| crystal | space group | case | method | remark | result |
|---|---|---|---|---|---|
| monoclinic HfZr₄C₂N₃ | Cm | P_{C} (next to 2 Hf and 4 Zr), 1 in 6 | PW91 | doubtful: it includes the strain energy of another functional's geometry | ΔE_sub 1.22 eV |
| orthorhombic Ba₂CdAs₂ | Cmc2₁ | - | DFT (r2SCAN) | doubtful: it includes the strain energy of another functional's geometry | E_form -1.16 eV/atom |
| tetragonal SnSi₄C₃Ge₂ | I-4m2 | - | DFT (LDA) | doubtful: it includes the strain energy of another functional's geometry | E_form 0.40 eV/atom |
| (110)-oriented tetragonal Zr₂CN surface | P4/mmm | 11.6 Å film | DFT (PBE) | - | WF 2.89 eV |
| orthorhombic Y₂Sc₅InN₈ | C222 | - | DFT (LDA) | - | E_form -1.99 eV/atom |
| tetragonal RbKTc₂O₈ | I-4 | - | SevenNet-l3i5 (machine-learned potential) | - | E_form -1.70 eV/atom |
| (100)-oriented monoclinic Hf₃C₂N surface | C2/m | 20.5 Å film | DFT (PBEsol) | - | surface energy γ 1.76 J m-2 |
| η2-AlCu | C2/m | Co substituting for Cu (site 3 of 3), 1 in 15 | DFT (r2SCAN) | - | electronic density of states near the Fermi level (within about 0.4 eV) 0.212 states/eV per atom |
| monoclinic PdTaNbS₆ | Cm | sheet, 2 layers | PBE+D3(BJ) | - | electronic density of states near the Fermi level (within about 0.2 eV) 0.156 states/eV per atom |
| monoclinic SnGeSe₄ | C2/m | sheet, 1 layer | r2SCAN+rVV10 | - | electron affinity χ 5.60 eV |
| (11-20)-oriented trigonal GaAl₂As₃ surface | P3m1 | 6.0 Å film | DFT (PBEsol) | - | ionisation energy 5.26 eV |
| trigonal Zn₆S₅Se | P3m1 | - | DFT (PBEsol) | - | a 3.819 Å; lattice parameter c 18.75 Å |
| MgSnCS | R3m | (11-20) surface, 5.7 Å film | hybrid DFT (HSE06) | - | computed direct band gap 0.858 eV |
| SiGe5N8 | Pm | neutral Ge vacancy (site 2 of 5), 28-atom cell | DFT (r2SCAN) | - | total spin magnetic moment of the cell 4 Bohr magnetons; highest spin magnetic moment among all atomic sites 0.784 Bohr magnetons |
| (101)-oriented tetragonal SrFe₂As₂ surface | I4/mmm | 11.1 Å film | DFT (PBEsol) | - | total magnetic moment per atom 0.34 μ_B/atom |
| (001)-oriented C11b NbSi₂ surface | - | 12.2 Å film | DFT (r2SCAN) | - | electronic density of states near the Fermi level (within about 0.2 eV) 0.337 states/eV per atom |